{"compound": "chalcopyrite BeN2Sn", "method": "DFT-r2SCAN", "powder d [pm/V]": 1.20, "largest d with pump and harmonic polarised alike [pm/V]": 1.64, "Miller ratio [pm/V]": 0.009}
{"compound": "triclinic O3W", "system": "holes", "method": "HSE06 + spin-orbit coupling", "Seebeck coefficient at 900 K (doping 1e+18 per cm³) [μV/K]": 857, "Seebeck coefficient at 900 K (doping 1e+19 per cm³) [μV/K]": 659, "Seebeck coefficient at 900 K (doping 1e+20 per cm³) [μV/K]": 461, "Seebeck coefficient at 900 K (doping 1e+21 per cm³) [μV/K]": 265}